{"compound": "Ca3Se2Te", "space_group": "P-3m1", "method": "SOGGA", "bulk modulus [GPa]": 48}
{"compound": "GaCdZr6", "space_group": "Pm-3", "method": "SevenNet-l3i5 (machine-learned potential)", "bulk modulus [GPa]": 87}
{"compound": "Rb2SF4Br2", "space_group": "I4/mmm", "method": "vdW-DF3-opt2", "bulk modulus [GPa]": 18}
{"compound": "ScFrTe2", "space_group": "P63/mmc", "method": "SG4", "bulk modulus [GPa]": 32}
{"compound": "Sn3AgBa", "space_group": "I4mm", "method": "PET-OMat-S (machine-learned potential)", "bulk modulus [GPa]": 43}
{"compound": "SrLuZn2Si2", "space_group": "P-3m1", "method": "MACE-MPA-0 (machine-learned potential)", "bulk modulus [GPa]": 65}
{"compound": "Ba2CN2Cl2", "space_group": "C2/m", "method": "SevenNet-0+D3(BJ) (machine-learned potential)", "bulk modulus [GPa]": 38}
{"compound": "H2GaCl5", "space_group": "P1", "method": "rVV10", "bulk modulus [GPa]": 9}
{"compound": "Ga5FeLa", "space_group": "P4/mmm", "method": "GGA-PBEsol", "remark": "not the ground state; doubtful", "bulk modulus [GPa]": 89}
{"compound": "PbGe2SSe2", "space_group": "P-3m1", "method": "GGA-PBEsol", "bulk modulus [GPa]": 62}
{"compound": "NaK2As", "space_group": "F-43m", "method": "GGA-PBEsol", "bulk modulus [GPa]": 19}
{"compound": "Al3GaSc2N6", "space_group": "P3m1", "method": "PET-MAD-S 1.6 (machine-learned potential)", "bulk modulus [GPa]": 234}
{"compound": "BaTaNbO6", "space_group": "Cm", "method": "MACE-MPA-0 (machine-learned potential)", "bulk modulus [GPa]": 81}
{"compound": "Hg6S2Se3Te", "space_group": "P3m1", "method": "PET-OMat-S (machine-learned potential)", "bulk modulus [GPa]": 41}
{"compound": "TaV2WC4", "space_group": "R3m", "method": "PET-OMat-S (machine-learned potential)", "bulk modulus [GPa]": 291}
{"compound": "TiHf2NbC2", "space_group": "Pm", "method": "MACE-MPA-0 (machine-learned potential)", "bulk modulus [GPa]": 156}